Simulation summary

RPBE + defect scattering theory run on Al2La (Fd-3m), interstitial O next to a vacancy of Al (remark: not checked against measurements) finished: residual resistivity per atomic percent in the dilute limit = 44.9 μΩ cm per at.%
PBEsol + defect scattering theory run on cubic triniobium aluminide (Pm-3n, cubic), rearranged defect that began as N on Nb's site (remark: not checked against measurements; the lattice has imaginary phonons in one or more functionals; may not be converged with the cell's size; a host atom left its site as it relaxed; may depend on the cell's size) finished: residual resistivity per atomic percent in the dilute limit = 63.1 μΩ cm per at.%
PBEsol + defect scattering theory run on Pd2Al3 (P-3m1), interstitial O next to a vacancy of Al, vacancy on the 1a Al site (remark: not checked against measurements; only metastable, as the same atoms are lower as a pair) finished: Tr(Δρ_0)/(3c) (c → 0) = 31.6 μΩ cm per at.%
PBEsol + defect scattering theory run on cubic ruthenium aluminide (Pm-3m, cubic), C_i-v_Ru complex (remark: not checked against measurements) finished: residual resistivity per atomic percent in the dilute limit = 9.46 μΩ cm per at.%
RPBE + defect scattering theory run on orthorhombic nickel monosilicide (Pnma, orthorhombic), added S atom, having replaced one Ni by kick-out, that Ni pushed off its site (remark: not checked against measurements; a host atom left its site as it relaxed; another form may be the real one; another form has nearly the same energy) finished: Tr(Δρ_0)/(3c) (c → 0) = 35.8 μΩ cm per at.%
r2SCAN + defect scattering theory run on cubic Al3Lu (Pm-3m, cubic), C_i-v_Lu complex (remark: not checked against measurements) finished: residual resistivity per atomic percent in the dilute limit = 21.9 μΩ cm per at.%
LAK + defect scattering theory run on Al5W (P6322), interstitial N next to a vacancy of Al, vacancy on the 6g Al site (remark: not checked against measurements; only the initial slope, as a whole at.% may add far less; may not be converged with the cell's size; probably only metastable against splitting into two defects) finished: Tr(Δρ_0)/(3c) (c → 0) = 27.8 μΩ cm per at.%
RPBE + defect scattering theory run on ZrAl (Cmcm), interstitial C next to a vacancy of Zr, in a hole beside the vacant site (remark: not checked against measurements) finished: Tr(Δρ_0)/(3c) (c → 0) = 51.0 μΩ cm per at.%
RPBE + defect scattering theory run on CuAl2 (I4/mcm), interstitial N next to a vacancy of Cu (remark: not checked against measurements) finished: Tr(Δρ_0)/(3c) (c → 0) = 11.6 μΩ cm per at.%
r2SCAN + defect scattering theory run on PtSi (Pnma), off-center Cl on Pt's site (remark: not checked against measurements; the crystal distorts easily, so it may depend on the cell; another form may be the real one) finished: Tr(Δρ_0)/(3c) (c → 0) = 62.2 μΩ cm per at.%
r2SCAN + defect scattering theory run on CoSi (P213), added P atom, having taken the site of one Si, which it pushed off (remark: not checked against measurements; only the initial slope, as a whole at.% may add far less; may not be converged with the cell's size; less reliable, as a host atom has left its site) finished: residual resistivity per atomic percent in the dilute limit = 3040 μΩ cm per at.%
LAK + defect scattering theory run on cubic PtAl (P2_13, cubic), rearranged defect that replaces one Al with N (remark: not checked against measurements; only the initial slope, as a whole at.% may add far less; may not be converged with the cell's size; less reliable, as a host atom has left its site; spin-orbit coupling would change it) finished: residual resistivity per atomic percent in the dilute limit = 199 μΩ cm per at.%
LAK + defect scattering theory run on cubic Al2Lu (Fd-3m, cubic), added Lu atom, having replaced one Al by kick-out, that Al pushed off its site (remark: not checked against measurements; less reliable, as a host atom has left its site) finished: residual resistivity per atomic percent in the dilute limit = 50.1 μΩ cm per at.%
PBEsol + defect scattering theory run on cubic trinickel silicide (Pm-3m, cubic), N_i-v_Ni complex (remark: not checked against measurements; may not be converged with the cell's size) finished: residual resistivity per atomic percent in the dilute limit = 71.3 μΩ cm per at.%
r2SCAN + defect scattering theory run on tetragonal dizirconium silicide (I4/mcm, tetragonal), N_i-v_Zr complex (remark: not checked against measurements) finished: Tr(Δρ_0)/(3c) (c → 0) = 69.2 μΩ cm per at.%, a-axis residual resistivity per atomic percent in the dilute limit = 90.3 μΩ cm per at.%, dilute-limit defect resistivity per at.% for current along c = 26.9 μΩ cm per at.%
LAK + defect scattering theory run on orthorhombic Al3Ni (Pnma, orthorhombic), O_i-v_Ni complex (remark: not checked against measurements) finished: Tr(Δρ_0)/(3c) (c → 0) = 40.1 μΩ cm per at.%